Calculated properties

| formula | space group | system | method | remark | result |
|---|---|---|---|---|---|
| CsLiZnF6 | P312 | - | DFT-PBEsol | - | density of states within about 0.2 eV of the Fermi level 1.167 states/eV per atom; shear modulus (Hill average) 8.20 GPa; Young's modulus (Hill average) 22.03 GPa; elastic constant C11 36.83 GPa; elastic constant C12 23.17 GPa; elastic constant C13 15.91 GPa |
| MgCdSTe | P3m1 | under uniaxial strain of -0.5% in the [0001] direction | PBEsol+D3(BJ) | - | lowest optical phonon at the zone centre (negative if imaginary) 36.55 cm⁻¹ |
| CsAuH2 | R-3m | - | PET-MAD-S 1.6 (machine-learned potential) | doubtful: it relaxed to a cell whose proportions differ from the given one's by over 8% | elastic constant C44 8.78 GPa; Poisson's ratio (Hill average) 0.210; longitudinal speed of sound in a polycrystal 2.062 km/s; transverse speed of sound in a polycrystal 1.249 km/s; elastic Debye temperature 136.4 K |
| La4Se3S3 | Pmc21 | - | DFT-HSE06 | - | mean distance from Se to its 5 nearest neighbours 3.070 Å |
| Ti2PtAl3 | R-3m | - | TM | - | formation energy -0.66 eV/atom |
| MgV2S6 | C2/m | -1.5% (001) biaxial strain | DFT-PBEsol | - | theoretical band gap 0.66 eV |
| ScInN2 | R3m | under uniaxial strain of +1.5% in the [0001] direction | DFT-r2SCAN | - | volume 15.2 Å³/atom |
| MgPb3Ga4O10 | P1 | - | DFT-PBEsol | doubtful | hole mass (harmonic mean over directions) 2.184 m_e |
| RbHS | P21/m | - | DFT-HSE06 | - | density 2.412 g/cm³; mean distance to the nearest neighbour 1.925 Å; lattice constant a 4.637 Å; lattice constant b 5.157 Å; lattice constant c 6.952 Å; β of the conventional cell 100.9 ° |
| MgGa2Ge | P4/mmm | - | DFT-PBEsol | - | elastic constant C33 72.38 GPa; elastic constant C44 12.47 GPa; Drude plasma energy (mean over directions) 10.28 eV; Drude plasma energy (in the basal plane) 9.965 eV; Drude plasma energy (along c) 10.87 eV; resistivity times mean free path, ρλ (mean over directions) 6.453 10⁻¹⁶ Ω m² |
| MgAgAs | P4/nmm | in the MgAgSb lattice | DFT-PBEsol | - | theoretical band gap 0.00 eV |
| tetragonal CaWO4 | - | under uniaxial strain of -3% in the [001] direction | DFT-PBEsol | - | energy relative to the unstrained cell 4.201 meV/atom; uniaxial stress, positive in tension -3.587 GPa |
| CsYCdBr6 | P312 | - | DFT-PBEsol | - | bulk modulus 12 GPa |
| Cs2RbWCl6 | Fm-3m | - | PET-MAD-S 1.6 (machine-learned potential) | without LO-TO splitting | highest zone-center phonon 340 cm-1 |
| Ag3TiF7 | R3m | - | PET-MAD-S 1.6 (machine-learned potential) | - | volume 13.1 Å³/atom |
| Ca4AuCu | I422 | -1% biaxial strain in the (001) plane | DFT-PBEsol | without LO-TO splitting | highest zone-center phonon 199 cm-1 |